DFT results

WMo3S5Se3 (Pm)
functional: PBE+D3(BJ)
mean Mo–neighbor distance (6 nearest neighbors): 2.450 angstrom

TiV2MoO8 (P-1)
functional: PBEsol
mean Mo–neighbor distance (6 nearest neighbors): 1.953 angstrom

molybdenum tungsten sulfide MoW2S6 (Cm, #8)
functional: PBE+D3(BJ)
mean Mo–neighbor distance (6 nearest neighbors): 2.406 angstrom
mean W–neighbor distance (6 nearest neighbors): 2.404 angstrom

Nb3MoS3Se2Te3 (Pm, #6)
functional: PBE+D3(BJ)
mean Mo–neighbor distance (6 nearest neighbors): 2.542 angstrom
mean Nb–neighbor distance (6 nearest neighbors): 2.632 angstrom

ReMo3S3Se2Te3 (Cm)
functional: PBE+D3(BJ)
mean Mo–neighbor distance (6 nearest neighbors): 2.551 angstrom
mean Re–neighbor distance (6 nearest neighbors): 2.571 angstrom

ordered ZrMo1.5W0.5N3 (Cm, #8)
functional: r2SCAN
mean Mo–neighbor distance (6 nearest neighbors): 2.231 angstrom
mean W–neighbor distance (6 nearest neighbors): 2.212 angstrom

CrMo3FeCoB4 (Pm, #6)
functional: PBE
mean Mo–neighbor distance (6 nearest neighbors): 2.319 angstrom
mean Cr–neighbor distance (6 nearest neighbors): 2.241 angstrom